First-principles data

compound, system, theory, remark, Φ_bare [eV]
clean Pd(111), "ordered monolayer of the phosphonic acid C10H6F17O3P (R-PO(OH)2 → RPO3H* + ½ H2, R = 1H,1H,2H,2H-perfluorodecyl), 1-molecule cell, 3.05 molecules/nm²", optB88-vdW on rev-vdW-DF2 geometries, not checked against measurements; r2SCAN+rVV10's magnetism here may be an artefact; noisy by about 0.05 eV, 5.59
clean Ru(0001), "ordered monolayer of the sulfonic acid C6H6O3S (R-SO3H → RSO3* + ½ H2, R = phenyl), 2-molecule cell, 4.54 molecules/nm²", optB88-vdW on rev-vdW-DF2 geometries, not checked against measurements; noisy by about 0.05 eV, 5.32
clean Ti(0001), "ordered monolayer of the thiol C10H5F17S (R-SH → RS* + ½ H2, R = 1H,1H,2H,2H-perfluorodecyl), 1-molecule cell, 2.25 molecules/nm²", r2SCAN+rVV10 on rev-vdW-DF2 geometries, not checked against measurements; r2SCAN+rVV10's magnetism here may be an artefact, 4.63
clean Ag(111), "ordered monolayer of the thiol C12H23F3S (R-SH → RS* + ½ H2, R = 12,12,12-trifluorododecyl), 2-molecule cell, 3.97 molecules/nm²", optB88-vdW on rev-vdW-DF2 geometries, not checked against measurements; noisy by about 0.05 eV, 4.81
clean Pt(111), "ordered monolayer of the amine C6H7N (R-NH2 → RNH2*, R = phenyl), 2-molecule cell, 5 molecules/nm²", BEEF-vdW on rev-vdW-DF2 geometries, not checked against measurements, 5.92
clean Re(0001), "ordered monolayer of the carboxylic acid C13H26O2 (R-COOH → RCOO* + ½ H2, R = dodecyl), 2-molecule cell, 4.36 molecules/nm²", optB88-vdW on rev-vdW-DF2 geometries, not checked against measurements; noisy by about 0.05 eV, 5.26
clean Cu(110), "ordered monolayer of the phosphonic acid C18H39O3P (R-PO(OH)2 → RPO3H* + ½ H2, R = octadecyl), 2-molecule cell, 4.46 molecules/nm²", BEEF-vdW on rev-vdW-DF2 geometries, not checked against measurements, 4.65
bare Ni(111), "ordered monolayer of the phosphonic acid C12H27O3P (R-PO(OH)2 → RPO3H* + ½ H2, R = dodecyl), 3.85 molecules per nm², 1 per cell", optB88-vdW on rev-vdW-DF2 geometries, not checked against measurements; noisy by about 0.05 eV, 5.39
clean Al(111), "ordered monolayer of the phosphonic acid C11H26NO3P (R-PO(OH)2 → RPO3H* + ½ H2, R = 11-aminoundecyl), 1-molecule cell, 3.63 molecules/nm²", rev-vdW-DF2, not checked against measurements, 4.30
clean Ir(111), "ordered monolayer of the carboxylic acid C8H8O2 (R-COOH → RCOO* + ½ H2, R = benzyl), 2-molecule cell, 5.24 molecules/nm²", rev-vdW-DF2, not checked against measurements, 5.79
clean Mo(110), "ordered monolayer of the carboxylic acid C12H22O2 (R-COOH → RCOO* + ½ H2, R = undec-10-enyl), 1-molecule cell, 4.77 molecules/nm²", r2SCAN+rVV10 on rev-vdW-DF2 geometries, not checked against measurements, 4.76
clean Co(0001), "ordered monolayer of the alkyne C20H38 (R-C≡CH → RCC* + ½ H2, R = octadecyl), 1-molecule cell, 4.76 molecules/nm²", optB88-vdW on rev-vdW-DF2 geometries, not checked against measurements; noisy by about 0.05 eV, 5.25
clean Nb(110), "ordered monolayer of the phosphonic acid C6H7O3P (R-PO(OH)2 → RPO3H* + ½ H2, R = phenyl), 2-molecule cell, 3.72 molecules/nm²", rev-vdW-DF2, not checked against measurements, 4.68
bare Ta(110), "ordered monolayer of the carboxylic acid C8H8O2 (R-COOH → RCOO* + ½ H2, R = benzyl), 4.35 molecules per nm², 2 per cell", r2SCAN+rVV10 on rev-vdW-DF2 geometries, not checked against measurements, 5.00
bare TiC(100), "ordered monolayer of the carboxylic acid C9H18O2 (R-COOH → RCOO* + ½ H2, R = octyl), 5.36 molecules per nm², 1 per cell", optB88-vdW on rev-vdW-DF2 geometries, not checked against measurements; noisy by about 0.05 eV, 4.69